Formula, Symmetry, Case, Method, Remark, Result
H-terminated Si(110) with one H per top-layer Si atom, -, "etch step I(g) → I (on its neighbour Si), with the surface's Si-Si parted (the first reaction of I• near the Si-Si chain bond of (*Si)(*SiH)2SiI), cell area 1.25 nm²", r2SCAN+rVV10, this method missed its lab check on barriers; a barrierless path may exist; another bond may react more easily; semilocal DFT tends to lower or remove radicals' barriers; without the halogen atom's spin-orbit coupling, transition-state energy (relative to the separated reactants) -0.27 eV
Ni-for-Si substitution at the (110) twin boundary of MnP-structure NiSi, -, areal solute density 1.47 atoms/nm², PBEsol, not checked against measurements, segregation energy from the same sort of site in bulk NiSi (negative if bound) (most stable site) -1.01 eV
p(2×2)-reconstructed clean Ge(100) with buckled dimers, -, "recoil ejection of Ge from the surface, kick along the outward normal to the Ge atom, which has 4 Ge-Ge bonds to the surface and lies 1.62 Å below the highest atom, 1.28 nm² cell at 0 K, one trajectory after a recoil of 9.06 eV", r2SCAN molecular dynamics, -, force pulling the Ge back (at 10.46 fs) 3.12 eV/Å; force pulling the Ge back (at 22.62 fs) 3.30 eV/Å; force pulling the Ge back (at 36.17 fs) 1.86 eV/Å; force pulling the Ge back (at 50.72 fs) 1.27 eV/Å; force pulling the Ge back (at 66.25 fs) 1.49 eV/Å; force pulling the Ge back (at 83.35 fs) 1.54 eV/Å
zinc-blende GaP, "F-43m, No. 216", "Al dopant on a Ga site, 1 × 10²⁰ neutral defects per cubic centimeter", HSE06 (partly with r2SCAN force constants) + T-matrix and Boltzmann transport, the same calculation in r2SCAN missed its lab check, mean phonon-defect scattering rate from the mass change alone (0.5 THz) 0.0033 ns⁻¹; mean phonon-defect scattering rate from the mass change alone (1 THz) 0.055 ns⁻¹; mean phonon-defect scattering rate from the mass change alone (1.5 THz) 0.31 ns⁻¹; mean phonon-defect scattering rate from the mass change alone (2 THz) 1.1 ns⁻¹; mean phonon-defect scattering rate from the mass change alone (3 THz) 11 ns⁻¹